Calculated properties

Formula; Space group; System; Method; Remark; Result
monoclinic HfO2; P21/c; interstitial Ta, net spin 1 μB at charge +4 and 0 μB at charge +3; DFT-HSE06; "the spin is unsure; an unsure charge correction; such barriers missed their lab check, and real ones can be far lower"; "classical electron trapping barrier from configuration-coordinate potential energy curves, defect charge +4 before capture 1.31 eV; Marcus barrier for electron capture in charge state +4 1.10 eV"
baddeleyite (ZrO2); -; Os_{Zr} center, total magnetic moment 1 μB for q = -1 and 0 μB for q = -2; DFT-HSE06; "the carrier changes its orbital on the way; such barriers missed their lab check, and real ones can be far lower"; "classical electron trapping barrier from configuration-coordinate potential energy curves, defect charge -1 before capture 0.00 eV; Marcus barrier for electron capture in charge state -1 0.01 eV"
zinc-blende GaAs; F-43m; Pt on Ga's site, net spin 0 μB at charge -1 and 1 μB at charge -2; DFT-r2SCAN; "the spin is unsure; a lower electronic state was found; such barriers missed their lab check, and real ones can be far lower"; "classical electron trapping barrier from configuration-coordinate potential energy curves, defect charge -1 before capture 0.04 eV; Marcus barrier for electron capture in charge state -1 0.04 eV"
α-Al2O3; -; Fe_{Al} center, total magnetic moment 5 μB for q = 0 and 4 μB for q = -1; DFT-HSE06; "from an extrapolated curve; such barriers missed their lab check, and real ones can be far lower"; classical electron trapping barrier from configuration-coordinate potential energy curves, defect charge 0 before capture 1.81 eV
alpha-quartz SiO2; P3_221; Cd_{Si} center, spin state with total moment 4 μB for defect charge +2 and 3 μB for defect charge +1, metastable form of the defect at charge +1; HISS; "the same atoms are lower as another defect; the spin is unsure; such barriers missed their lab check, and real ones can be far lower"; "ΔEb for hole capture, q = +1 (classical, from potential energy curves along the configuration coordinate) 0.07 eV; Marcus-theory energy barrier to hole capture, initial charge +1 0.07 eV"
wurtzite AlN; -; Zn_{Al} center, total magnetic moment 1 μB for q = 0 and 0 μB for q = -1; DFT-r2SCAN; "from an extrapolated curve; such barriers missed their lab check, and real ones can be far lower"; ΔEb for hole capture, q = -1 (classical, from potential energy curves along the configuration coordinate) 0.02 eV
InGaZnO4; P2/m; O_{i} center, ordered cation arrangement, net magnetization 1 μB (q = -1), 0 μB (q = -2); DFT-r2SCAN; "one charge is never the lowest (negative U); from an extrapolated curve; such barriers missed their lab check, and real ones can be far lower"; ΔEb for hole capture, q = -2 (classical, from potential energy curves along the configuration coordinate) 0.15 eV
β-Si3N4; -; Au_{Si} center, spin state with total moment 0 μB for defect charge -1 and 1 μB for defect charge -2, metastable form of the defect at charge -1; DFT-HSE06; "a lower electronic state was found; from an extrapolated curve; such barriers missed their lab check, and real ones can be far lower"; ΔEb for hole capture, q = -2 (classical, from potential energy curves along the configuration coordinate) 1.06 eV